Computed values

Within r2SCAN meta-GGA, Mg2GeSiO6 in Cc (-2.4% uniaxial strain along [001]) is found to have a maximum first-shell Mg–neighbour separation r_max of 2.339 angstrom and an average strain perpendicular to the loading direction of 0.544 %. Within HSE06 hybrid DFT, MgHg2STe2 in Cm (at 1.5 GPa) is found to have a maximum first-shell Mg–neighbour separation r_max of 2.408 angstrom and a change in cell volume of -3.147 %. MgV2O5 in Cmcm (at 9 GPa) was studied in r2SCAN meta-GGA, where its maximum first-shell Mg–neighbour separation r_max equals 2.183 angstrom and its change in cell volume equals -6.917 %. Within r2SCAN meta-GGA, Mg2Ir2Ga3 in C2/m (+1.2% biaxial strain in the (001) plane) is found to have a maximum first-shell Mg–neighbour separation r_max of 3.372 angstrom and a strain perpendicular to the (001) plane of -1.221 %. Within r2SCAN meta-GGA, Cd3MgS2Se2 in Cmmm is found to have a maximum first-shell Mg–neighbour separation r_max of 2.761 angstrom. Within HSE06 hybrid DFT, α-Mg2V2O7 in P21/c (-2% uniaxial strain along [010]) is found to have a maximum first-shell Mg–neighbour separation r_max of 2.192 angstrom and an average strain perpendicular to the loading direction of 0.611 %. BaMg2Si2O7 in C2/c (+1% uniaxial strain along [100]) was studied in r2SCAN meta-GGA, where its maximum first-shell Mg–neighbour separation r_max equals 2.210 angstrom and its average strain perpendicular to the loading direction equals -0.201 %.